## H-terminated Si(001)-(2×1), band of the bend of H bonded to two Si (the lower in wavenumber of 2 such; one mode per cell) at the reacting site after the step H* + H* → H2(g) (with both atoms from the first of two neighbouring top atoms that aren't dimerised (SiH-H and SiH-H); each site atom also has an outer H), lateral cell size 2.4 nm²
DFT (PBEsol) results
remark: not checked against measurements; the product may have lower forms; rough, from few k-points
IIR per cell (in-plane, x + y): 68 km/mol